Task: estimate the DFT (r2SCAN) result for Sc4ZnGa3 (#166).
Answer: mean Bader basin volume (Sc) 12.2 Å³, mean Bader basin volume (Zn) 22.3 Å³ and mean Bader basin volume (Ga) 25.7 Å³

Q: What does r²SCAN+rVV10 give for ordered GeTe0.5Se0.5 (#6)?
A: The mean Bader basin volume (Ge) is 20.3 Å³, the mean Bader basin volume (Te) is 32.5 Å³ and the mean Bader basin volume (Se) is 28.8 Å³.

Task: estimate the DFT (r2SCAN) result for Sr4AuIn3 (#123).
Answer: mean Bader basin volume (Sr) 21.3 Å³, mean Bader basin volume (Au) 39.0 Å³ and mean Bader basin volume (In) 43.6 Å³

Q: What does DFT (r2SCAN) give for Ba9Y2Si6O24 (#148)?
A: The mean Bader basin volume (Ba) is 24.1 Å³, the mean Bader basin volume (Y) is 11.8 Å³, the mean Bader basin volume (Si) is 2.8 Å³ and the mean Bader basin volume (O) is 16.2 Å³.

Task: estimate the DFT (r2SCAN) result for ScMg4Zn7 (#156).
Answer: mean Bader basin volume (Sc) 12.6 Å³, mean Bader basin volume (Mg) 7.2 Å³ and mean Bader basin volume (Zn) 23.0 Å³

Q: What does DFT (r2SCAN) give for Ba5Rh2O9 (#150)?
A: The mean Bader basin volume (Ba) is 23.6 Å³, the mean Bader basin volume (Rh) is 10.7 Å³ and the mean Bader basin volume (O) is 13.7 Å³.

Q: What does r²SCAN+rVV10 give for NpOBr2 (#8)?
A: The mean Bader basin volume (Np) is 17.3 Å³, the mean Bader basin volume (O) is 11.2 Å³ and the mean Bader basin volume (Br) is 32.8 Å³.

Task: estimate the DFT (r2SCAN) result for AuSn2P (#160).
Answer: mean Bader basin volume (Au) 25.9 Å³, mean Bader basin volume (Sn) 20.6 Å³ and mean Bader basin volume (P) 22.7 Å³

Task: estimate the r²SCAN+rVV10 result for Cs3Ce3ThSe8 (R-3m).
Answer: mean Bader basin volume (Cs) 39.2 Å³, mean Bader basin volume (Ce) 21.7 Å³, mean Bader basin volume (Th) 22.2 Å³ and mean Bader basin volume (Se) 40.4 Å³

Q: What does r²SCAN+rVV10 give for KCaCl3 (Pm-3m)?
A: The mean Bader basin volume (K) is 26.3 Å³, the mean Bader basin volume (Ca) is 12.3 Å³ and the mean Bader basin volume (Cl) is 36.9 Å³.

Q: What does DFT (r2SCAN) give for ZnGa6Al (#12)?
A: The mean Bader basin volume (Zn) is 15.9 Å³, the mean Bader basin volume (Ga) is 19.1 Å³ and the mean Bader basin volume (Al) is 12.6 Å³.

Q: What does DFT (r2SCAN) give for ScAg3Zn2 (#194)?
A: The mean Bader basin volume (Sc) is 11.7 Å³, the mean Bader basin volume (Ag) is 19.8 Å³ and the mean Bader basin volume (Zn) is 16.0 Å³.

Task: estimate the DFT (r2SCAN) result for ScHfRhCu (#216).
Answer: mean Bader basin volume (Sc) 10.4 Å³, mean Bader basin volume (Hf) 14.6 Å³, mean Bader basin volume (Rh) 24.7 Å³ and mean Bader basin volume (Cu) 17.9 Å³

Task: estimate the DFT (r2SCAN) result for NiPd2Sn8 (P-1).
Answer: mean Bader basin volume (Ni) 15.6 Å³, mean Bader basin volume (Pd) 20.4 Å³ and mean Bader basin volume (Sn) 25.6 Å³

Task: estimate the DFT (r2SCAN) result for La2BiF11 (#72).
Answer: mean Bader basin volume (La) 19.0 Å³, mean Bader basin volume (Bi) 10.8 Å³ and mean Bader basin volume (F) 15.6 Å³

Q: What does DFT (r2SCAN) give for Ag4SF2 (#10)?
A: The mean Bader basin volume (Ag) is 18.7 Å³, the mean Bader basin volume (S) is 20.4 Å³ and the mean Bader basin volume (F) is 14.2 Å³.

Task: estimate the r²SCAN+rVV10 result for AgTeSeCl (#14).
Answer: mean Bader basin volume (Ag) 21.6 Å³, mean Bader basin volume (Te) 29.6 Å³, mean Bader basin volume (Se) 28.7 Å³ and mean Bader basin volume (Cl) 28.2 Å³

Q: What does DFT (r2SCAN) give for Ba2CuGa2 (#12)?
A: The mean Bader basin volume (Ba) is 30.0 Å³, the mean Bader basin volume (Cu) is 21.8 Å³ and the mean Bader basin volume (Ga) is 29.4 Å³.

Task: estimate the r²SCAN+rVV10 result for C12H11Cl2HgNO3 (#2).
Answer: mean Bader basin volume (N) 13.4 Å³, mean Bader basin volume (H) 6.0 Å³, mean Bader basin volume (Hg) 22.5 Å³, mean Bader basin volume (C) 9.2 Å³, mean Bader basin volume (O) 14.5 Å³ and mean Bader basin volume (Cl) 31.5 Å³

Q: What does DFT (r2SCAN) give for PuCoSn (#189)?
A: The mean Bader basin volume (Pu) is 21.3 Å³, the mean Bader basin volume (Co) is 16.7 Å³ and the mean Bader basin volume (Sn) is 22.6 Å³.

Q: What does r²SCAN+U+rVV10 give for KFe2Cl6 (#2)?
A: The mean Bader basin volume (K) is 22.3 Å³, the mean Bader basin volume (Fe) is 11.0 Å³ and the mean Bader basin volume (Cl) is 30.7 Å³.

Q: What does DFT (r2SCAN) give for Np2Ti2O5S2 (#139)?
A: The mean Bader basin volume (Np) is 17.5 Å³, the mean Bader basin volume (Ti) is 7.6 Å³, the mean Bader basin volume (O) is 14.5 Å³ and the mean Bader basin volume (S) is 22.7 Å³.

Task: estimate the DFT (r2SCAN) result for Hf2N2Se (P-3m1).
Answer: mean Bader basin volume (Hf) 11.4 Å³, mean Bader basin volume (N) 13.3 Å³ and mean Bader basin volume (Se) 25.6 Å³

Q: What does DFT (r2SCAN) give for Rb3AsF6 (R3)?
A: The mean Bader basin volume (Rb) is 27.0 Å³, the mean Bader basin volume (As) is 12.8 Å³ and the mean Bader basin volume (F) is 17.0 Å³.